| crystal | space group | method | remark | enthalpy of mixing ΔH_mix from the C2/m end members SrMg4S5 and SrMg4O5 [meV per atom] |
|---|---|---|---|---|
| SrMg4S3O2 | Cm | DFT-r2SCAN | doubtful: the cell and its end members may not have kept one structure | 128.7 |